{"formula": "NbSnPtSe5S", "case": "two-dimensional crystal", "xc": "LDA", "remark": "doubtful: it includes the strain energy of another functional's geometry", "energy of mixing from NbSnPtS6 and NbSnPtSe6 as such sheets [meV/atom]": -0.637}